## ordered TiW$_{0.5}$Mo$_{0.5}$C$_2$ (R3m, rhombohedral), (11$\bar{2}$0) face, 7.6-Å-thick slab
HSE06 hybrid DFT results
remark: doubtful: it includes the strain energy of another functional's geometry
E$_{surf}$: 3.0 J/m²

## ordered Mg$_{0.4}$Cd$_{0.6}$S (I$\bar{4}$m2, tetragonal)
WC results
calculated VBM–CBM gap: 1.9 eV

## Cu$_2$CdSnS$_2$Se$_2$ (C2, monoclinic), As dopant on a Se site (AsSe), 1-in-8 replacement
r2SCAN meta-GGA results
calculated HOMO-LUMO energy gap ΔE$_{HL}$: 0.000 eV

## Sc$_2$Cu$_2$Zn$_3$ (C2/m, monoclinic)
PET-OMat-S (machine-learned potential) results
bulk modulus B$_0$: 89 GPa